Task: estimate the r2SCAN+rVV10 result for Na3PbSe (space group R-3m).
Answer: cell volume per atom 27.8 Å3/atom

Task: estimate the r2SCAN+U result for Fe<sub>3</sub>O<sub>2</sub>F<sub>5</sub> (space group Cc).
Answer: formation enthalpy -2.30 eV per atom

Q: What does r2SCAN meta-GGA give for SrCuSb2O5 (space group P-1)?
A: The density is 5.54 g/cm^3, the decomposition energy ΔE<sub>d</sub> (compound minus competing phases) is 87 meV atom⁻¹ and the cohesive energy is 4.51 eV per atom.

Q: What does r2SCAN meta-GGA give for TiAu<sub>6</sub> (space group C2/m)?
A: The largest site-resolved magnetic moment is 0.45 Bohr magnetons, the μ_0M_s is 0.00 T, the spin polarization ratio at the Fermi energy (absolute value) is 0.00 % and the energy gain of the FM state over the most stable alternative spin configuration is -5 meV per magnetic atom.

Q: What does r2SCAN meta-GGA give for Ti<sub>2</sub>V<sub>4</sub>CoGa<sub>3</sub> (space group R3m)?
A: The formation enthalpy is -0.27 eV per atom.

Task: estimate the r2SCAN linear response result for Ba2CrMn2P2O2 (space group I4/mmm) (transition: Néel).
Answer: T_N^MFA (linear response) 1220 K

Task: estimate the HSE06 hybrid DFT result for SrCdHf<sub>2</sub>O<sub>6</sub> (space group Pmc2<sub>1</sub>).
Answer: theoretical minimum direct energy gap 4.68 eV and theoretical E<sub>g</sub>^SOC 4.56 eV

Task: estimate the r2SCAN meta-GGA result for GaMo3O6 (space group P1).
Answer: density 6.28 g/cm^3, decomposition energy ΔE<sub>d</sub> (compound minus competing phases) 70 meV atom⁻¹, cohesive energy 5.56 eV per atom and electronic density of states at the Fermi level N(E<sub>F</sub>) 0.10 per eV per atom

Task: estimate the r2SCAN meta-GGA result for the (01-15) surface of CaPtW3O12 (space group R-3) (remark: perhaps lowered by a distortion).
Answer: surface energy 0.60 J m⁻²

Q: What does r2SCAN+U give for CaCrO<sub>2</sub> (space group P4/mmm)?
A: The shear modulus G is 84 GPa and the Young's modulus of elasticity is 207 GPa.

Q: What does GGA-PBEsol give for the (10-10) surface plane of Sc<sub>6</sub>CoSb<sub>2</sub> (space group P-62m) (spin polarization neglected)?
A: The work function φ is 3.33 eV.

Task: estimate the r2SCAN+rVV10 result for Y<sub>3</sub>GeTaCl<sub>5</sub> (space group P2<sub>1</sub>/m).
Answer: density 4.66 g/cm^3, decomposition energy ΔE<sub>d</sub> (compound minus competing phases) 75 meV atom⁻¹, cohesive energy 5.19 eV per atom and electronic density of states at the Fermi level N(E<sub>F</sub>) 0.17 per eV per atom